MoB [I41/amd] (-2.4% biaxial strain in the (001) plane) was studied in AM05, where its calculated E$_{gap}$ equals 0.00 eV. Experimentally, unstrained MoB (α, I41/amd) has a band gap of 0 eV (metallic, no gap).
Within DFT-PBEsol, Ga$_{3}$AlN$_{2}$As$_{2}$ [Cm, #8] is found to have an average volume per atom of 16.2 Å³ per atom.